C4H6N4O2 (Cmcm) was studied in r2SCAN+rVV10, where its ⟨q_Bader⟩(C) equals 1.39 e, its ⟨q_Bader⟩(H) equals 0.38 e, its ⟨q_Bader⟩(O) equals -1.28 e and its ⟨q_Bader⟩(N) equals -1.31 e.

hexagonal NpCl3 (P6_3/m) was studied in r2SCAN+rVV10, where its absolute value of the spin moment μS at the Np site (SOC included) equals 3.63 μ_B.

Within r²SCAN, tetragonal TlAcF4 (I4_1/amd) is found to have a per-atom electron population of the occupied Ac(5f) states of 0.4, a normalized first moment of the occupied Ac 5f projected density of states about the VBM of -2.88 eV, a per-atom electron population of the occupied F(2p) states of 5.5 and a normalized first moment of the occupied F 2p projected density of states about the VBM of -2.63 eV.

Within r2SCAN+rVV10, rhombohedral TlAg2InBr6 (R3) is found to have an E above hull of 41 meV atom⁻¹, an E_coh of 2.76 eV per atom, a density of 5.67 g/cm³ and a formation energy E_f calculated with spin–orbit coupling (SOC) of -0.713 eV per atom.

Within r²SCAN, rhombohedral K3PbIrO6 (R-3c) is found to have a Pugh ratio (K/G) of 1.77, a longitudinal acoustic velocity of 3.97 km s⁻¹, a shear sound velocity of 2.25 km s⁻¹, an average speed of sound of 2.50 km s⁻¹, a Debye temperature (ΘD) of 294 K and a minimal lattice thermal conductivity (k_min) of 0.73 W/mK.

tetragonal Sr2Pt3ZnSn4 (P-4m2) was studied in r²SCAN, where its hyperbolic bandwidth equals 0.00 eV and its avg. Im ε_inter for λ from 800 to 2500 nm equals 26.

Sc2Mg2Co (I4/mmm) was studied in r²SCAN, where its 11 component of the elastic stiffness tensor in Voigt notation equals 131 GPa, its 12 component of the elastic stiffness tensor in Voigt notation equals 18.2 GPa, its 13 component of the elastic stiffness tensor in Voigt notation equals 40.7 GPa, its 33 component of the elastic stiffness tensor in Voigt notation equals 79.5 GPa, its 44 component of the elastic stiffness tensor in Voigt notation equals 60.1 GPa and its 66 component of the elastic stiffness tensor in Voigt notation equals 29.5 GPa.

Within r²SCAN, monoclinic InGa2AlSe6 (C2/c) is found to have a r2SCAN Eg w/o SOC of 0.76 eV.